Computed values

At the DD-PBE0 on HSE06 geometries level, the lanthanum–niobium complex (La_Hf–Nb_Hf) in monoclinic hafnium(IV) oxide (charge -1, spin 1/2, about C1 symmetry, nucleus: O with 1 Nb at 2.04 Å and 2 Hf at 2.07 to 2.12 Å, 2.04 Å from the atom with the most spin) (remark: the sign means little, as η is near 1) shows a ¹⁷O NQCC of 1.70 MHz.

According to r2SCAN on HSE06 geometries, Ni on Si's site in Si2N2O in Cmc21 (charge 0, spin 2, about C1 symmetry, nucleus: O with 2 Si at 1.61 to 1.63 Å, 3.77 Å from the atom with the most spin) has a ¹⁷O NQCC of -4.93 MHz and a spin density integrated over the atom's Voronoi cell of 0.021 electrons.

At the DD-PBE0 on HSE06 geometries level, the tungsten–vacancy complex (W_In–V_In) in bixbyite diindium trioxide in Ia-3 (charge +1, spin 1/2, on the In site with 6 O at a mean 2.18 Å and the In site with 6 O at a mean 2.19 Å, about C1 symmetry, nucleus: O with 4 In at 2.16 to 2.22 Å, 2.66 Å from the atom with the most spin) (remark: this charge is never the stable one; the sign means little, as η is near 1) shows a ¹⁷O NQCC of -1.41 MHz.

At the r2SCAN on HSE06 geometries level, cobalt incorporated on the titanium sublattice (Co_Ti) in rutile (titanium(IV) oxide) (charge +1, spin 1, about C1 symmetry, nucleus: O with 3 Ti at 1.93 to 1.98 Å, 2.81 Å from the atom with the most spin) (remark: this charge is never the stable one) shows a ¹⁷O NQCC of 1.51 MHz and a spin density integrated over the atom's Voronoi cell of 0.022 electrons.

According to r2SCAN on HSE06 geometries, Ga on Zr's site next to N on O's site in monoclinic ZrO2 in P21/c (charge -1, spin 1/2, on the O site with 3 Zr at a mean 2.09 Å, about C1 symmetry, nucleus: O with 3 Zr at 2.05 to 2.17 Å, 2.8 Å from the atom with the most spin) (remark: this charge is never the stable one) has a ¹⁷O NQCC of 0.65 MHz and a spin density integrated over the atom's Voronoi cell of 0.037 electrons.

At the r2SCAN on HSE06 geometries level, iron incorporated on the hafnium sublattice (Fe_Hf) in hafnium(IV) silicate in I4_1/amd (charge 0, spin 3, about C1 symmetry, nucleus: O with 1 Si at 1.64 Å, 1 Fe at 2.11 Å and 1 Hf at 2.24 Å, 2.11 Å from the atom with the most spin) (remark: the ground state is unsure) shows a ¹⁷O NQCC of 3.83 MHz and a spin density integrated over the atom's Voronoi cell of 0.105 electrons.

At the DD-PBE0 on HSE06 geometries level, the nitrogen–copper complex (N_O–Cu_i) in alpha-aluminum(III) oxide in R-3c (charge +2, spin 1, about C1 symmetry, nucleus: O with 4 Al at 1.90 to 2.09 Å and 1 Cu at 1.94 Å, 1.94 Å from the atom with the most spin, mean of 2 alike) (remark: the sign means little, as η is near 1) shows a ¹⁷O NQCC of 2.61 MHz.

At the r2SCAN on HSE06 geometries level, technetium incorporated on the titanium sublattice (Tc_Ti) in tetragonal strontium titanium trioxide (charge +2, spin 1/2, about C1 symmetry, nucleus: O with 1 Tc at 1.82 Å, 1 Ti at 2.21 Å and 2 Sr at 2.73 Å, 1.82 Å from the atom with the most spin) (remark: some of the distortion may be the host's own) shows a ¹⁷O NQCC of -0.86 MHz and a spin density integrated over the atom's Voronoi cell of -0.029 electrons.